Calculated properties

amorphous In-Zn mixed oxide with a molar In-to-Zn ratio of 2:1, O atom (bonded to 2 In and 2 Zn; 2.76 Å from the defect) at interstitial H (charge -1; as H on metal; nearest metals Zn at 1.7 Å, In at 2.0 Å, Zn at 2.5 Å, In at 3.1 Å and In at 3.3 Å)
functional: r2SCAN
remark: not checked against measurements; a learned potential made the glass; usually not the lowest form at this charge; includes a lasting rearrangement of the glass; without the cell's charged background, about 0.2 eV higher per unit of positive charge; with the core hole its sign may differ
initial-state ΔBE(O 1s) vs. the O mean in the defect-free film: 0.08 eV
change in the atom's initial-state O 1s binding energy on introducing the defect: -0.06 eV

clean (2×2)-reconstructed InN(000-1) with indium adatoms, reaction AlCl3(g) → AlCl2* + Cl* (dissociative adsorption; AlCl2 goes to the N rest atom and Cl to the In adatom) at an adatom and the nearest rest atom (bare In and bare N), 1.30 nm² cell
functional: rev-vdW-DF2//r²SCAN+rVV10
remark: r2SCAN+rVV10 missed its lab check on barriers; the saddle may be that of another motion
barrier height referenced to the adsorbed state: 0.70 eV
ΔETS with reactants at infinite separation as reference: -3.12 eV
reverse activation barrier Ea(rev): 0.65 eV

(-111) face of monoclinic-phase HfO2 hydroxylated to 2.3 terminal and 2.3 bridging OH nm⁻² with 2.3 coadsorbed H2O nm⁻², surface Hf atom (bonded to 6 O, and to O of the adsorbate; 2.0 Å below the adsorbate-free surface's top heavy atom) beside adsorbed atomic O, coverage 0.76 per nm²
functional: r²SCAN+rVV10
min. Hf-O bond distance: 2.01 Å
largest bond length d(Hf–O): 2.28 Å
surface–adsorbate Hf–O bond length: 2.12 Å

a-SiO2 surface with an areal OH density of 4.1 × 10¹⁴ cm⁻², reaction O-H* + SiI4 → O-SiI3* + HI (first ligand exchange), 1.45 nm² cell
functional: transition-state theory on HSE06-D3(BJ)//r²SCAN+rVV10
remark: r2SCAN+rVV10 missed its lab check on barriers; one patch of a glass that a learned potential made
log10 of the first-order rate constant in s⁻¹ for barrier crossing from the adsorbed state at 400 °C: 1.5

a-Al2O3 on a-In3GaZn2O8, O atom (bonded to 2 Al at 1.84 to 2.01 Å and 2 In at 2.06 to 2.29 Å; 4.4 Å from the defect's centre; 0.6 Å into the amorphous In3GaZn2O8 from the interface) at an O vacancy (charge +2; 1.2 Å into the amorphous Al2O3 from the interface) in a stack
functional: r²SCAN ΔSCF on HSE06 geometries
remark: atoms' shifts narrowly missed their lab check; one small model of the interface; includes a wider rearrangement of the stack
O 1s chemical shift relative to the same atom in the absence of the defect: 1.26 eV

surface reaction between MoO2I2* and BH2* giving MoO2I* and BH2I* on molybdenum (111)
functional: optB88-vdW//rev-vdW-DF2
remark: the same calculation in rev-vdW-DF2 missed its lab check; a bond is so stretched that an adsorbate may be little more than its pieces; the path's real top is probably higher; only an estimate, as no saddle converged; the top lies below the separated reactants or products
transition-state energy relative to the separately adsorbed reactants: 1.47 eV

O dangling bond (backed by one Si) near the interface of amorphous SiO2 on monolayer MoS2, 0.8 Å into the amorphous SiO2 from interface 2
functional: HSE06+D3(BJ)
remark: one site in one model; includes a wider rearrangement of the stack; this method missed its lab check
energy separation from the monolayer MoS2 VBM up to the (+1/-1) transition level: 0.86 eV

3C-SiC, point defect Y_Si, neutral, 1 unpaired electron, 1e20 defects/cm³
functional: r²SCAN + T-matrix and Boltzmann transport
remark: this method missed its lab check; leaves out scattering by the defect's spin or reorientation
average inverse relaxation time for phonon-defect scattering at 2 THz: 2.0 ns⁻¹
average inverse relaxation time for phonon-defect scattering at 3 THz: 90 ns⁻¹
average inverse relaxation time for phonon-defect scattering at 4 THz: 230 ns⁻¹
average inverse relaxation time for phonon-defect scattering at 6 THz: 95 ns⁻¹
average inverse relaxation time for phonon-defect scattering at 8 THz: 100 ns⁻¹
average inverse relaxation time for phonon-defect scattering at 12 THz: 79 ns⁻¹

hydroxylated β-Ga2O3 substrate, (010) face, OH site density 5.8 nm^-2 (terminal) and 5.8 nm^-2 (bridging), reaction O-H* + Ga(tBu)3 → O-Ga(tBu)2* + isobutane (first ligand exchange), 1.37 nm² cell
functional: r²SCAN+rVV10
remark: not checked against measurements
adsorption energy before reaction (negative if bound): -1.20 eV
reaction energy from separated reactants to separated products: -2.23 eV
reaction energy ΔE, separated reactants → separated products, at the most favorable site found: -2.47 eV
ΔE_rxn from the separated reactants to the adsorbed products, prior to desorption: -2.57 eV
product desorption energy: 0.34 eV

solid C15H30N3S6Sb (SMILES CCN(CC)C(=S)[S][Sb]([S]C(=S)N(CC)CC)[S]C(=S)N(CC)CC), molecular crystal, space group P21/c, 4 formula units per primitive cell, an ordered model of a disordered crystal
functional: rev-vdW-DF2
remark: this method missed its lab check on differences between like compounds
zero-point energy change on sublimation: -2.4 kJ/mol

amorphous In-Ga-Zn oxide (In:Ga:Zn = 2:3:1), Ga atom (bonded to 5 O; 3.67 Å from the defect) at interstitial H (charge +1; as a hydroxyl; nearest metals Ga at 2.4 Å, Ga at 2.5 Å, Ga at 3.2 Å, Ga at 3.2 Å and In at 3.5 Å)
functional: r2SCAN
remark: not checked against measurements; a learned potential made the glass; includes a lasting rearrangement of the glass; without the cell's charged background, about 0.2 eV higher per unit of positive charge; with the core hole its sign may differ
initial-state ΔBE(Ga 1s) vs. the Ga mean in the defect-free film: -0.41 eV
change in the atom's initial-state Ga 1s binding energy on introducing the defect: -0.01 eV

gaseous ScCl2(NiPr2), name: dichloro(diisopropylamido)scandium
functional: binary-encounter-Bethe (BEB) theory on Hartree-Fock orbitals with an ωB97M-V threshold
remark: not checked against measurements
Maxwellian electron-impact ionization rate coefficient at Te = 2 eV: 6e-16 m³/s
Maxwellian electron-impact ionization rate coefficient at Te = 3 eV: 4.8e-15 m³/s
Maxwellian electron-impact ionization rate coefficient at Te = 5 eV: 3.2e-14 m³/s
Maxwellian electron-impact ionization rate coefficient at Te = 10 eV: 1.8e-13 m³/s